Simulation summary

Formula; Symmetry; Functional; Result
rubidium iron molybdate; P-3; r2SCAN+U; elastic stiffness constant C15 -0.2 GPa
BiSn3Se6; P21/m; r2SCAN+rVV10; elastic stiffness constant C46 9.2 GPa
CuCo3(PO4)4; Pm; r2SCAN+U; "elastic stiffness constant C44 43.4 GPa; elastic stiffness constant C55 43.2 GPa; elastic stiffness constant C66 17.3 GPa; elastic stiffness constant C15 10.1 GPa; elastic stiffness constant C25 3.9 GPa; elastic stiffness constant C35 17.4 GPa"
Ba3Au2; R-3c; r2SCAN meta-GGA; "elastic stiffness constant C11 30.1 GPa; elastic stiffness constant C12 14.2 GPa; elastic stiffness constant C13 17.0 GPa; elastic stiffness constant C33 33.4 GPa; elastic stiffness constant C44 10.9 GPa; elastic stiffness constant C14 -1.4 GPa"